Simulation summary

Crystal; Space group; Functional; Result
La₃Zn₂Ge₂; Immm; r²SCAN; "unsigned quadrupole coupling constant (QCC) of Ge 15.4 MHz; highest nuclear quadrupole resonance frequency of germanium 2.56 MHz"
NbRuB₃; Cmcm; r²SCAN; "average volume of niobium atoms by Bader partitioning 11.1 Å³; average volume of ruthenium atoms by Bader partitioning 13.1 Å³; average volume of boron atoms by Bader partitioning 7.6 Å³"
Zr₃Al₃C₅; P6₃/mmc; r²SCAN; "Zr 4d contribution to N(E_F) in states per eV per Zr atom 0.20; Al 3p contribution to N(E_F) in states per eV per Al atom 0.006; C 2p contribution to N(E_F) in states per eV per C atom 0.051"
Ti₂Ni₅Cu; I4/mmm; r²SCAN; "average volume of titanium atoms by Bader partitioning 9.0 Å³; average volume of nickel atoms by Bader partitioning 12.6 Å³; average volume of copper atoms by Bader partitioning 12.1 Å³"
Sr₁₁CaSb₉; Iba2; r2SCAN+rVV10; "closest Sb–Sb contact distance 2.87 Å; distance between the nearest calcium and antimony atoms 3.09 Å; distance between the nearest strontium and antimony atoms 3.17 Å"
Sr₂AlVO₅; Ima2; r2SCAN+U; "B/G 1.90; longitudinal wave speed c_L 6.99 km/s; transverse elastic wave velocity v_t 3.89 km/s; average acoustic velocity 4.33 km/s; Debye temperature T_D 547 K; glass limit of κ_lat 1.5 W/(m·K)"
CeMoO₄Cl; P2₁/c; r2SCAN+U shifted to the HSE06 gap; "refractive index n (λ → ∞) 2.07; optical permittivity ε_opt 4.27; real part of the complex refractive index at 589 nm 2.13; zero-frequency electronic birefringence Δn(0) 0.068; birefringence at 589 nm 0.078; E_onset (direct absorption, α = 1/μm) 2.78 eV"
Ba₅Sr₄In₄; I4/m; r²SCAN; atomic volume 43.6 A^3/atom
YMgRhAu; F4̄3m; r²SCAN; "average volume of yttrium atoms by Bader partitioning 14.0 Å³; average volume of magnesium atoms by Bader partitioning 6.1 Å³; average volume of rhodium atoms by Bader partitioning 27.1 Å³; average volume of gold atoms by Bader partitioning 28.9 Å³"
Mn2FeReO6; P21/c; r2SCAN+U shifted to the HSE06 gap; "refractive index n (λ → ∞) 3.21; optical permittivity ε_opt 10.3; real part of the complex refractive index at 589 nm 2.07; zero-frequency electronic birefringence Δn(0) 0.817; birefringence at 589 nm 1.746; E_onset (direct absorption, α = 1/μm) 0.96 eV"
Hf₃Ni₂Zn; P4/mmm; r²SCAN; "average QTAIM charge of Hf 1.32 e; average QTAIM charge of Ni -1.42 e; average QTAIM charge of Zn -1.10 e"
C₁₂H₈Cl₂CoN₄; Fdd2; r2SCAN+rVV10; "average QTAIM charge of Co 1.27 e; average QTAIM charge of C 0.36 e; average QTAIM charge of N -1.30 e; average QTAIM charge of H 0.12 e; average QTAIM charge of Cl -0.67 e"
Y₂GaAl; P2₁/m; r²SCAN; magnetization M 0.13 Bohr magnetons per atom
KCrP₂S₇; C2; r²SCAN; "unsigned quadrupole coupling constant (QCC) of Cr 3.09 MHz; highest nuclear quadrupole resonance frequency of chromium 1.54 MHz; V_zz at the P nucleus 3.18 ×10²¹ V/m²; electric field gradient asymmetry η at the phosphorus nucleus 0.26"
RbTlCuCl₄; P2₁/m; r2SCAN+U+rVV10; "barycentre of the filled part of the Cu 3d band referenced to the valence band edge E_v -3.45 eV; number of 3p electrons per chlorine atom in filled states 5.6; barycentre of the filled part of the Cl 3p band referenced to the valence band edge E_v -1.66 eV"
NiZnGa₄; P4/mcc; r²SCAN; "Ni 3d contribution to N(E_F) in states per eV per Ni atom 0.48; Zn 3d contribution to N(E_F) in states per eV per Zn atom 0.012; Ga 4s contribution to N(E_F) in states per eV per Ga atom 0.078; Ga 4p contribution to N(E_F) in states per eV per Ga atom 0.28"